Computed values

[DFT-LDA] perovskite CaTiO3 with 1 Ti replaced by Ge in a supercell of 8 formula units, sp. gr. P-1, zero applied stress, pseudo-cubic basis with c ≥ b ≥ a (remark: the same calculation in PBEsol on the r2SCAN+rVV10 structure missed its lab check): electronic dielectric constant along a = 6.00, high-frequency dielectric constant along b = 6.04, optical permittivity ε_∞ along c = 6.03
[DFT (PBEsol)] BaZrO3 in its perovskite form, (001) film at +1% biaxial strain, space group Fmmm, pseudocubic axes a ≤ b (remark: the same calculation in PBEsol on the r2SCAN+rVV10 structure missed its lab check; its symmetry isn't settled): electronic dielectric constant along a = 4.97, high-frequency dielectric constant along b = 4.92, optical permittivity ε_∞ along c = 4.94
[DFT-LDA] rutile TiO2–SiO2 with (101) superlattice ordering, alternating blocks of 2 and 1 cation layers, unstressed cell, P21/c, crystallographic axes of ideal rutile (remark: the same calculation in PBEsol on the r2SCAN+rVV10 structure missed its lab check): electronic dielectric constant along a = 5.76, high-frequency dielectric constant along b = 5.98, optical permittivity ε_∞ along c = 6.75
[DFT-LDA] LaAlO3 in its perovskite form, (001) film at +1% biaxial strain, space group Imma, pseudocubic axes a ≤ b (remark: the same calculation in PBEsol on the r2SCAN+rVV10 structure missed its lab check): electronic dielectric constant along a = 4.78, high-frequency dielectric constant along b = 4.78, optical permittivity ε_∞ along c = 4.69